Calculated properties

| Compound | Space group | System | Method | Atomic volume [Å³ per atom] |
|---|---|---|---|---|
| Sr2CdSe3 | Immm | - | DFT-PBEsol | 27.3 |
| ordered Zn0.5Cd0.5Se | P4/mmm | - | DFT-r2SCAN | 21.1 |
| chalcopyrite copper aluminum ditelluride | - | (100)-plane biaxial strain: -3% | MACE-MPA-0+D3(BJ) (machine-learned potential) | 26.5 |
| RbK2TlBr4 | P2/m | (001)-plane biaxial strain: +3.6% | DFT-PBEsol | 37.2 |
| ordered In0.75Ga0.25As | P3m1 | - | DFT-r2SCAN | 27.1 |
| CsK2Br3 | P-3m1 | - | rev-vdW-DF2 | 39.7 |
| Sr4Sc4InGa3 | I4mm | - | DFT-PBEsol | 28.6 |
| Ba2PtO4 | Pbam | - | r2SCAN-L | 16.3 |
| Y5Zn | P4/mmm | - | DFT-HSE06 | 30.4 |
| KAuC2 | P4/mmm | - | DFT (LDA) | 21.6 |
| ordered SnS1.5Se0.5 | P-1 | (100)-plane biaxial strain: +1.6% | HSE06+D3(BJ) | 23.3 |
| Sr2ZnTe2F2 | P-4m2 | (100)-plane biaxial strain: +1.2% | DFT-r2SCAN | 24.4 |
| ordered IrSi0.5Ge1.5 | Pm | - | DFT-r2SCAN | 16.7 |
| PbCoCu2O4 | P4/mmm | - | DFT-HSE06 | 13.7 |
| Zr2In2N | R-3m | - | PET-MAD-S 1.6 (machine-learned potential) | 19.2 |
| ZnY3N | Pm-3m | - | HSEsol | 21.2 |
| Na7BiO6 | R3 | - | DFT-PBEsol | 13.8 |
| SrW2O6 | C2/m | (001)-plane biaxial strain: -0.5% | DFT-PBEsol | 13.8 |
| InGaAl2O6 | R-3 | uniaxial strain ε = +0.5% along [0001] | PET-OMAD-S (machine-learned potential) | 10.6 |
| SrAgO2 | P4/mmm | - | DFT-r2SCAN | 14.8 |
| MoSi2-type Ti2Zn | I4/mmm | - | DFT-PBEsol | 15.7 |
| Cs2TaOF5 | I4mm | - | MACE-MPA-0 (machine-learned potential) | 23.4 |
| ordered Mg0.375Zn0.625O | P3m1 | - | SOGGA | 11.8 |
| Fe2Co3Sn | P-3m1 | - | SevenNet-l3i5 (machine-learned potential) | 12.8 |